Simulation summary

Task: estimate the rev-vdW-DF2//r2SCAN+rVV10 result for the reaction Mo(MeCp)(CO)2(NO) → O* + C8H7MoNO2* (Mo(MeCp)(CO)2(NO) = dicarbonyl(methylcyclopentadienyl)(nitrosyl)molybdenum) at a full inhibitor layer of bis(dimethylamino)dimethylsilane (bound by SiMe2(NMe2)2 → SiC4H12N* + C2H6N*; 1.1 per nm²) on bare TiN(100) (1.78 nm² cell) (remark: not checked against measurements).
Answer: E(adsorbed products) − E(separated reactants) -2.19 eV